{"formula": "SF₆ adsorbed at a hydroxylated wurtzite ZnO(0001) surface bearing 5.6 OH in bridging sites per nm²", "case": "molecular adsorption, coverage 0.92 nm⁻²", "xc": "r2SCAN+rVV10", "remark": "the slab has an unscreened polarization field", "minimum non-bonding separation of adsorbate F from surface Zn [Å]": 2.89, "largest-magnitude change in S-F bond length on adsorption (signed) [Å]": 0.005}